Q: What does optB88-vdW give for Mo$_{2}$WS$_{2}$Se$_{4}$ (Cm) (uniaxial strain ∥ [010]: +1.2%)?
A: The ΔE vs. the undeformed cell is 1.514 meV/atom and the axial stress under uniaxial loading (tensile positive) is 1.964 GPa.

Q: What does MACE-MPA-0 (machine-learned potential) give for Sn$_{2}$Mn$_{2}$Ba (I4/mmm) (sheared by +0.75% between the [100] and [001] axes)?
A: The ΔE vs. the undeformed cell is 0.082 meV/atom and the shear stress τ is 0.122 GPa.